Task: estimate the r2SCAN result for VFeCo (space group I4mm, no. 107).
Answer: Vzz(V) 0.43 ×10²¹ V/m², V-site field-gradient asymmetry parameter 0.00, absolute value of the nuclear quadrupole coupling constant of vanadium 0.540 MHz, highest V NQR frequency 0.116 MHz, Vzz(Fe) -1.06 ×10²¹ V/m² and Fe-site field-gradient asymmetry parameter 0.00

Q: What does r2SCAN give for SrAgGa2Sn (space group Imm2, no. 44)?
A: The Vzz(Sn) is -6.16 ×10²¹ V/m² and the Sn-site field-gradient asymmetry parameter is 0.07.

Task: estimate the r2SCAN result for Mn4Rh2As3 (space group Amm2, no. 38).
Answer: Vzz(Rh) -1.85 ×10²¹ V/m² and Rh-site field-gradient asymmetry parameter 0.86

Q: What does r2SCAN give for BeGaAlSe4 (space group I-4, no. 82)?
A: The Vzz(Be) is 0.032 ×10²¹ V/m², the Be-site field-gradient asymmetry parameter is 0.00, the absolute value of the nuclear quadrupole coupling constant of beryllium is 0.041 MHz, the highest Be NQR frequency is 0.021 MHz, the Vzz(Ga) is -1.19 ×10²¹ V/m² and the Ga-site field-gradient asymmetry parameter is 0.00.

Q: What does r2SCAN+rVV10 give for Sr2YScSe4 (space group P2/m)?
A: The Vzz(Y) is 0.50 ×10²¹ V/m², the Y-site field-gradient asymmetry parameter is 0.77, the Vzz(Sc) is -0.17 ×10²¹ V/m², the Sc-site field-gradient asymmetry parameter is 0.63, the absolute value of the nuclear quadrupole coupling constant of scandium is 0.928 MHz and the highest Sc NQR frequency is 0.191 MHz.

Task: estimate the r2SCAN+rVV10 result for C19H13ClN2 (space group P-1, no. 2).
Answer: Vzz(Cl) 34.5 ×10²¹ V/m², Cl-site field-gradient asymmetry parameter 0.10, absolute value of the nuclear quadrupole coupling constant of chlorine 68.1 MHz and highest Cl NQR frequency 34.1 MHz

Task: estimate the r2SCAN result for Hf3GeP2 (space group Immm, no. 71).
Answer: Vzz(Ge) 0.67 ×10²¹ V/m², Ge-site field-gradient asymmetry parameter 0.60, absolute value of the nuclear quadrupole coupling constant of germanium 3.19 MHz, highest Ge NQR frequency 0.515 MHz, Vzz(P) 0.37 ×10²¹ V/m² and P-site field-gradient asymmetry parameter 0.27

Q: What does r2SCAN give for La(SH)S (space group P2_1/m, no. 11)?
A: The Vzz(La) is -2.30 ×10²¹ V/m², the La-site field-gradient asymmetry parameter is 0.05, the absolute value of the nuclear quadrupole coupling constant of lanthanum is 11.4 MHz, the highest La NQR frequency is 2.45 MHz, the Vzz(H) is 2.23 ×10²¹ V/m² and the H-site field-gradient asymmetry parameter is 0.01.

Task: estimate the r2SCAN+rVV10 result for Rb3ScU2S6 (space group C2/m, no. 12).
Answer: Vzz(Sc) 0.15 ×10²¹ V/m², Sc-site field-gradient asymmetry parameter 0.15, absolute value of the nuclear quadrupole coupling constant of scandium 0.822 MHz and highest Sc NQR frequency 0.176 MHz

Q: What does r2SCAN give for Zr4CuC2N (space group R-3m, no. 166)?
A: The Vzz(Cu) is -2.92 ×10²¹ V/m², the Cu-site field-gradient asymmetry parameter is 0.00, the absolute value of the nuclear quadrupole coupling constant of copper is 15.5 MHz, the highest Cu NQR frequency is 7.77 MHz, the Vzz(C) is 0.16 ×10²¹ V/m² and the C-site field-gradient asymmetry parameter is 0.00.

Task: estimate the r2SCAN+rVV10 result for RbLiLa2Te4 (space group Cmcm).
Answer: Vzz(Rb) 1.46 ×10²¹ V/m², Rb-site field-gradient asymmetry parameter 0.02, absolute value of the nuclear quadrupole coupling constant of rubidium 4.70 MHz, highest Rb NQR frequency 2.35 MHz, Vzz(Li) -0.05 ×10²¹ V/m² and Li-site field-gradient asymmetry parameter 0.33

Q: What does r2SCAN give for Mg2CdZnS4 (space group I-42m, no. 121)?
A: The Vzz(Zn) is -0.59 ×10²¹ V/m², the Zn-site field-gradient asymmetry parameter is 0.00, the absolute value of the nuclear quadrupole coupling constant of zinc is 1.73 MHz, the highest Zn NQR frequency is 0.518 MHz, the Vzz(S) is 3.61 ×10²¹ V/m² and the S-site field-gradient asymmetry parameter is 0.98.

Task: estimate the r2SCAN result for BaMg2Zn4Al (space group R-3m).
Answer: Vzz(Ba) -5.23 ×10²¹ V/m², Ba-site field-gradient asymmetry parameter 0.00, absolute value of the nuclear quadrupole coupling constant of barium 29.8 MHz, highest Ba NQR frequency 14.9 MHz, Vzz(Mg) 0.99 ×10²¹ V/m² and Mg-site field-gradient asymmetry parameter 0.00

Q: What does r2SCAN give for Fe2CoIr9 (space group P4/mmm, no. 123)?
A: The Vzz(Fe) is -0.58 ×10²¹ V/m², the Fe-site field-gradient asymmetry parameter is 0.00, the Vzz(Co) is -2.12 ×10²¹ V/m², the Co-site field-gradient asymmetry parameter is 0.00, the absolute value of the nuclear quadrupole coupling constant of cobalt is 21.5 MHz and the highest Co NQR frequency is 4.60 MHz.

Q: What does r2SCAN+rVV10 give for GdCI (space group C2/m, no. 12)?
A: The Vzz(I) is 6.93 ×10²¹ V/m², the I-site field-gradient asymmetry parameter is 0.24, the absolute value of the nuclear quadrupole coupling constant of iodine is 115 MHz and the highest I NQR frequency is 34.2 MHz.

Q: What does r2SCAN give for Cu5AuGa2 (space group I4/mmm, no. 139)?
A: The Vzz(Ga) is -0.84 ×10²¹ V/m², the Ga-site field-gradient asymmetry parameter is 0.39, the absolute value of the nuclear quadrupole coupling constant of gallium is 3.46 MHz and the highest Ga NQR frequency is 1.77 MHz.

Q: What does r2SCAN give for WC-type MoN (space group P-6m2)?
A: The Vzz(Mo) is 5.82 ×10²¹ V/m², the Mo-site field-gradient asymmetry parameter is 0.00, the absolute value of the nuclear quadrupole coupling constant of molybdenum is 3.10 MHz, the highest Mo NQR frequency is 0.929 MHz, the Vzz(N) is 0.09 ×10²¹ V/m² and the N-site field-gradient asymmetry parameter is 0.00.

Task: estimate the r2SCAN+rVV10 result for ScTe2 (space group C2/m, no. 12).
Answer: Vzz(Sc) -0.55 ×10²¹ V/m², Sc-site field-gradient asymmetry parameter 0.27, absolute value of the nuclear quadrupole coupling constant of scandium 2.94 MHz and highest Sc NQR frequency 0.626 MHz

Task: estimate the r2SCAN result for CaMg2CuAu4 (space group R-3m, no. 166).
Answer: Vzz(Ca) -0.44 ×10²¹ V/m², Ca-site field-gradient asymmetry parameter 0.00, absolute value of the nuclear quadrupole coupling constant of calcium 0.437 MHz, highest Ca NQR frequency 0.094 MHz, Vzz(Mg) 1.46 ×10²¹ V/m² and Mg-site field-gradient asymmetry parameter 0.00

Task: estimate the r2SCAN+rVV10 result for SrYCuTeS2 (space group Cmcm, no. 63).
Answer: Vzz(S) 3.99 ×10²¹ V/m², S-site field-gradient asymmetry parameter 0.39, absolute value of the nuclear quadrupole coupling constant of sulfur 6.69 MHz and highest S NQR frequency 3.43 MHz

Q: What does r2SCAN give for Mg3Pd3Sn (space group Cmmm)?
A: The Vzz(Sn) is -7.57 ×10²¹ V/m² and the Sn-site field-gradient asymmetry parameter is 0.51.

Task: estimate the r2SCAN+rVV10 result for C12H12BiCl3N2 (space group P-1, no. 2).
Answer: Vzz(Bi) 9.92 ×10²¹ V/m², Bi-site field-gradient asymmetry parameter 0.61, absolute value of the nuclear quadrupole coupling constant of bismuth 101 MHz and highest Bi NQR frequency 16.4 MHz

Task: estimate the r2SCAN result for Ca2Pd7GaP3 (space group I-4m2, no. 119).
Answer: Vzz(Ca) 0.80 ×10²¹ V/m², Ca-site field-gradient asymmetry parameter 0.44, absolute value of the nuclear quadrupole coupling constant of calcium 0.790 MHz, highest Ca NQR frequency 0.166 MHz and Vzz(Ga) 0.01 ×10²¹ V/m²

Q: What does r2SCAN give for lithium tetracyanoborate (space group P-43m, no. 215)?
A: The Vzz(Li) is 0.00 ×10²¹ V/m², the Vzz(B) is 0.00 ×10²¹ V/m², the Vzz(C) is -4.75 ×10²¹ V/m², the C-site field-gradient asymmetry parameter is 0.00, the Vzz(N) is -8.33 ×10²¹ V/m² and the N-site field-gradient asymmetry parameter is 0.00.